First-principles data

MEAM (force field) gives Co₄FeMn₃ [#47] a lowest ω_opt(Γ) (< 0 if imaginary) of 18.57 cm⁻¹. PET-OMat-S (machine-learned potential) predicts that AlCCoFe₂ [#123] has a lowest ω_opt(Γ) (< 0 if imaginary) of 168.2 cm⁻¹. GGA-PBEsol predicts that Au₂GdPb [#225] has a lowest ω_opt(Γ) (< 0 if imaginary) of 71.62 cm⁻¹. SevenNet-l3i5 (machine-learned potential) gives Br₆ITl [#166] a lowest ω_opt(Γ) (< 0 if imaginary) of -39.75 cm⁻¹. GGA-PBEsol gives a freestanding sheet of chromium diselenide (CrSe₂) (remark: not the ground state) a lowest ω_opt(Γ) (< 0 if imaginary) of 142.7 cm⁻¹. r²SCAN gives Cd₇Cu [#65] a lowest ω_opt(Γ) (< 0 if imaginary) of 32.34 cm⁻¹. PET-OMat-S (machine-learned potential) gives HgMg₃S₄ [#25] a lowest ω_opt(Γ) (< 0 if imaginary) of 40.39 cm⁻¹. PET-OMat-S (machine-learned potential) gives Ag₁₂In₃Sn [#123] a lowest ω_opt(Γ) (< 0 if imaginary) of 32.18 cm⁻¹. GGA-PBEsol predicts that FeSi₂Zr₂ [#12] has a lowest ω_opt(Γ) (< 0 if imaginary) of 131.3 cm⁻¹. PET-OMAD-S (machine-learned potential) predicts that Nb4HgC2As [P-6m2] has a lowest ω_opt(Γ) (< 0 if imaginary) of 63.97 cm⁻¹. MACE-MPA-0 (machine-learned potential) predicts that BaO₆Sn₂Zr [#99] has a lowest ω_opt(Γ) (< 0 if imaginary) of -125.8 cm⁻¹. HSE predicts that TaPt6Ga [P4/mmm] has a lowest ω_opt(Γ) (< 0 if imaginary) of 79.51 cm⁻¹. r²SCAN predicts that CmPt₂ [#227] has a lowest ω_opt(Γ) (< 0 if imaginary) of 42.06 cm⁻¹. MACE-MPA-0 (machine-learned potential) predicts that Be2Zn3S3Te2 [R3m] has a lowest ω_opt(Γ) (< 0 if imaginary) of 32.34 cm⁻¹. GGA-PBEsol gives S₂ScSr [#166] a lowest ω_opt(Γ) (< 0 if imaginary) of 146.9 cm⁻¹. EAM (force field) gives Fe₇Pd [#139] a lowest ω_opt(Γ) (< 0 if imaginary) of 143.6 cm⁻¹. SevenNet-0 (machine-learned potential) gives GaH₆Ti [#166] a lowest ω_opt(Γ) (< 0 if imaginary) of 131.1 cm⁻¹. SevenNet-l3i5 (machine-learned potential) gives Ga₁₀NbNi₂TaTi₂ [#139] a lowest ω_opt(Γ) (< 0 if imaginary) of 18.00 cm⁻¹. MACE-MPA-0 (machine-learned potential) predicts that RhY₃Zn₂ [#123] has a lowest ω_opt(Γ) (< 0 if imaginary) of 59.20 cm⁻¹. PET-MAD-S 1.6 (machine-learned potential) gives AlRh₇ [#225] a lowest ω_opt(Γ) (< 0 if imaginary) of 102.6 cm⁻¹. MACE-MPA-0 (machine-learned potential) gives GePd₃SiTi [#187] a lowest ω_opt(Γ) (< 0 if imaginary) of -95.40 cm⁻¹. Stillinger-Weber (force field) predicts that Hg₂SSe₃Zn₂ [#156] has a lowest ω_opt(Γ) (< 0 if imaginary) of 35.83 cm⁻¹. PET-OMat-S (machine-learned potential) gives AlGaTi₄ [#65] a lowest ω_opt(Γ) (< 0 if imaginary) of 99.36 cm⁻¹. GGA-PBEsol predicts that AlAs₃Ga₃Sb [#156] has a lowest ω_opt(Γ) (< 0 if imaginary) of 40.24 cm⁻¹.